reaction cyclo[CH(SiCl)CHCHCHCH]* → (Cp)* + SiCl* on Si-terminated ZrSi2(021) (axes c < a < b) by rev-vdW-DF2 => Si-C distance in the transition state (breaking bond) 2.30 Å, magnitude of the transition state's imaginary frequency (rigid slab) 165 cm-1, net Bader charge on the adsorbate in the transition state -0.67 e, zero-point correction to the forward barrier -0.04 eV
the reaction 1/2 [RuCl4]2(g) + 4 HI(g) → Ru(s) + 2 I2(g) + 4 HCl(g) by ωB97M-V with measured sublimation enthalpies (remark: this method missed its lab check) => reaction enthalpy at 298 K -2.18 eV
Al(C2H5)2I adsorbed on Al-terminated θ-CuAl2(001) by detailed balance with unit sticking on rev-vdW-DF2 (remark: this method missed its lab check on binding energies) => log10 of the desorption rate constant in s⁻¹ (200 °C) 1.6, log10 of the desorption rate constant in s⁻¹ (300 °C) 4.4, log10 of the desorption rate constant in s⁻¹ (400 °C) 6.3
IrF6 on Zn-precovered Ir(111) (15.5 Zn/nm²), in-plane cell area 1.03 nm² by rev-vdW-DF2 => net Bader charge on the adsorbate -2.07 e, work function change on adsorption 1.72 eV, highest harmonic wavenumber of the adsorbate 611 cm-1
an isolated pair of neutral Cu and In atoms, lowest electronic state found by scalar-relativistic r2SCAN => highest occupied orbital energy (2.2 Å apart) -4.54 eV
BN in F-43m, Na on B's site by r2SCAN (remark: the spin is unsure) => unpaired electrons (charge 0) 2, unpaired electrons (charge -1) 1, unpaired electrons (charge -2) 0.0
gaseous MeOCH2CH2OMe, name: 1,2-dimethoxyethane by PBE0-D3(BJ)//ωB97X-D3(BJ) => vertical ionization energy 9.33 eV, adiabatic ionization energy 8.65 eV
gas-phase reaction Si(iPr)(NMe2)3 → Si(NMe2)3 + iPr by r2SCAN-D4//PBE0-D3(BJ) => bond dissociation enthalpy at 298 K 311.3 kJ/mol
the aqueous cleavage of the Ge-Sn bond of GeH3-SnH3 (a cluster model of GeSn) by OH⁻, 3 further explicit waters, etchant at 1 mol/L, direct path with no adduct by ωB97M-V/C-PCM//B3LYP-D4 (remark: this method missed its lab check) => Gibbs energy barrier at 25 °C (largest rise from the reactants or any minimum reached first) 91.9 kJ/mol, log10 of the Eyring rate per bond in s⁻¹ (25 °C, 1 mol/L of etchant) -3.3
CNHC* → CNC* + H* on Ni(111) by optB88-vdW//rev-vdW-DF2 (remark: not checked against measurements) => reaction energy (each species adsorbed separately) -0.18 eV
fragmentation of surface-bound SiIN(C(CH3)(NCH(CH3)2))(CH(CH3)2) into surface-bound SiN(C(CH3)(NCH(CH3)2))(CH(CH3)2) and one I adatom on silicon-terminated CoSi2(111) by harmonic transition-state theory on rev-vdW-DF2 (remark: this method missed its lab check on barriers) => log10 of the forward rate constant in s⁻¹ (200 °C) 5.2, log10 of the forward rate constant in s⁻¹ (300 °C) 6.6, log10 of the forward rate constant in s⁻¹ (400 °C) 7.6, log10 of the backward rate constant in s⁻¹ (300 °C, per site at unit coverages) 1.0
amorphous In-Ga-Zn-O (In:Ga:Zn = 2:1:1), O atom (of a hydroxyl; neighbours Zn at 2.04 Å (which has 4 O), In at 2.14 Å (6 O), Ga at 2.18 Å (5 O); H at 1.022 Å; 1.02 Å from the defect) at interstitial H (charge +1; as a hydroxyl; nearest metals Zn at 2.4 Å, Ga at 2.5 Å, In at 2.6 Å, In at 2.7 Å and In at 2.7 Å) by r2SCAN (remark: not checked against measurements; a learned potential made the glass; without the cell's charged background, about 0.2 eV higher per unit of positive charge; with the core hole its sign may differ) => initial-state O 1s binding-energy shift (relative to its element's mean in the defect-free film) 0.82 eV, initial-state O 1s binding-energy shift (relative to the same atom without the defect) 1.21 eV